Calculated properties

formula & system & functional & remark & formation energy at the electrode's Fermi level (against O2 molecules) [eV] & scavenging energy to move this site's O into the electrode (negative if favourable) (on an inner site of the electrode's N, which is pushed towards the interface or into it) [eV] & scavenging energy to move this site's O into the electrode (negative if favourable) (in a vacancy of N that the electrode already has) [eV] & energy to move this site's O to the nearer interface (negative if favourable) [eV] \\
\hline
oxygen vacancy in TiN(001)/monoclinic HfO2(010)/TiN(001) capacitor stack with 3.7 nm⁻² of additional oxygen & in m-HfO2, 9.2 Å from the outermost atomic plane of the electrode at interface 2, coordinated by 3 Hf, 9.4×10¹³ cm⁻² & LAK & one site in one model; includes a wider rearrangement of the stack; a lone defect's would differ; not checked against measurements & 6.26 & 7.53 & 2.08 & 3.99 \\